With r²SCAN+rVV10, we obtain for the reaction Hf(NMe2)4 → C8H23HfN4* + H* (by C-H scission; Hf(NMe2)4 = tetrakis(dimethylamido)hafnium) at a full inhibitor layer of dichlorodimethylsilane (bound by SiMe2Cl2 → SiC2H6* + 2 Cl*; 2.0 per nm²) on clean tungsten (110) surface (1.48 nm² of surface per supercell) (remark: the inhibitors move aside, over an unknown barrier) a Bader charge of the reacting W atom at the transition state of 0.25 e, a Bader charge of the reacting C atom at the transition state of 0.35 e and a Bader charge of the reacting H atom at the transition state of -0.26 e.
With r²SCAN+rVV10, we obtain for the reaction MoCl5 → MoCl4* + Cl* at a full inhibitor layer of acetic acid (bound by AcOH + OH* → C2H3O2* + H2O; 3.4 per nm²) on native oxide of tungsten, modeled as amorphous WO3 with 4.1 OH per nm² (1.46 nm² of surface per supercell) (remark: one patch of a glass that a learned potential made) a Bader charge of the reacting W atom at the transition state of 3.02 e, a Bader charge of the reacting O atom at the transition state of -1.02 e, a Bader charge of the reacting Mo atom at the transition state of 2.20 e and a Bader charge of the reacting Cl atom at the transition state of -0.55 e.